{"formula": "MgSbScTe", "sg": "P4/mmm, No. 123", "xc": "r2SCAN meta-GGA", "ρ_calc [g/cc]": 5.09, "decomposition energy ΔE_d (compound minus competing phases) [meV atom⁻¹]": 94, "atomization energy per atom [eV atom⁻¹]": 3.64, "DOS at E_F [per eV per atom]": 0.03}
{"formula": "titanium tin fluoride (TiSnF6)", "sg": "Fm-3m, No. 225", "xc": "G0W0 with spin-orbit coupling", "calculated energy gap [eV]": 5.7}
{"formula": "barium iron silicide (BaFe3Si3)", "sg": "P63/m, No. 176", "xc": "r2SCAN meta-GGA", "average surface energy γ_avg of the Wulff particle [J m-2]": 0.62, "fractional area of the dominant set of symmetry-equivalent faces on the Wulff polyhedron [%]": 77, "Wulff shape flatness": 1, "elongation of the Wulff shape": 2.53, "degree of sphericity of the equilibrium crystal habit": 0.83, "formation energy of a 5 nm nanoparticle [eV atom⁻¹]": 0.065}
{"formula": "O6Si2Ti", "sg": "C2/c, No. 15", "case": "start: r²SCAN", "xc": "G0W0@r²SCAN", "minimum direct G0W0 band gap (r2SCAN starting point) [eV]": 6.37, "G₀W₀/r²SCAN gap difference E_g(direct) − E_g(fundamental) [eV]": 0.03}
{"formula": "Ta-Co-Ir-Zn compound Ta3Co2Ir9Zn4", "sg": "Cmmm, No. 65", "xc": "r2SCAN meta-GGA", "ρ_calc [g/cc]": 17.25, "decomposition energy ΔE_d (compound minus competing phases) [meV atom⁻¹]": 72, "atomization energy per atom [eV atom⁻¹]": 6.21, "DOS at E_F [per eV per atom]": 0.35}
{"formula": "PTe2V2", "sg": "R-3m, No. 166", "xc": "r²SCAN+rVV10", "sliding energy barrier [meV Å⁻²]": 2.40, "interlayer sliding barrier (at the harder gap if there are two) [meV Å⁻²]": 2.40}
{"formula": "K2MgMo3O8", "sg": "R3m", "xc": "r2SCAN meta-GGA", "V/N [A^3/atom]": 14}
{"formula": "Sn2(AsO4)(PO4)(OH)2·2H2O (101) surface", "sg": "P1, No. 1", "xc": "r2SCAN meta-GGA", "remark": "may be polar", "surface formation energy [J m-2]": 0.6}
{"formula": "scandium zirconium germanide (ScZrGe2)", "sg": "I41md, No. 109", "xc": "r²SCAN+rVV10", "net spin moment [μB/atom]": 0.0}
{"formula": "copper scandium sulfide (CuSc7S6)", "sg": "R-3, No. 148", "case": "(3-2-12) surface plane", "xc": "r2SCAN meta-GGA", "remark": "on (3−2−12), N next to Sc, H to Cu and Sc", "r2SCAN E_act for NH3_ads dissociation [eV]": 0.85, "r2SCAN transition-state energy for NH3 dissociation [eV]": -0.09, "r2SCAN final-state (FS) energy of NH3 split into neighbouring adsorbates [eV]": -1.21}
{"formula": "CdSnP2", "sg": "R3m", "xc": "r²SCAN+rVV10", "ρ_calc [g/cc]": 4.78, "decomposition energy ΔE_d (compound minus competing phases) [meV atom⁻¹]": 86, "atomization energy per atom [eV atom⁻¹]": 3.05, "DOS at E_F [per eV per atom]": 0.08, "lab value": "CdSnP2 (chalcopyrite, I-42d): density 4.86 g/cm³ (from lattice constants)"}
{"formula": "AuCu3-type Ga3Ho", "xc": "HSE06 hybrid DFT", "remark": "4f levels left out", "calculated energy gap [eV]": 0.0}
{"formula": "BSe", "sg": "R-3m, No. 166", "xc": "r²SCAN+rVV10", "net spin moment [μB/atom]": 0.0}
{"formula": "titanium vanadium carbide (Ti5V4C6)", "sg": "P21/m, No. 11", "case": "(100) surface plane", "xc": "r2SCAN meta-GGA", "workfunction [eV]": 3.8}
{"formula": "Ti-Mo-Ru compound Ti3Mo2Ru2", "sg": "R-3m, No. 166", "case": "(10-11) surface plane", "xc": "r2SCAN meta-GGA", "workfunction [eV]": 3.8}
{"formula": "cesium barium strontium hydride (Cs2BaSrH6)", "sg": "P21/c, No. 14", "xc": "r2SCAN meta-GGA", "ρ_calc [g/cc]": 3.28, "decomposition energy ΔE_d (compound minus competing phases) [meV atom⁻¹]": 52, "atomization energy per atom [eV atom⁻¹]": 2.36}